r²SCAN gives CaNiAsH₂ (P6₃/mmc) a ΔEf of -0.62 eV per atom.
r²SCAN gives HfTiGe₄ (Amm2) a ΔEf of -0.44 eV per atom.
r2SCAN+rVV10 gives K2AgMgBr5 (Cmc21) a ΔEf of -1.53 eV per atom.
r2SCAN+rVV10 predicts that Hg(NO3)(OH) (P21/c) has a ΔEf of -0.56 eV per atom.